Computed values

According to r2SCAN+rVV10, P-4m2 AlGaAs2(112) [zincblende (110)] on P-4m2 InGaP2(100) [zincblende (110)], fit 4 has a work of separation per unit interface area of 1.90 J m-2, a minimum film–substrate interatomic distance of 2.35 Å and a potential energy step across the interfacial dipole layer of -0.18 eV.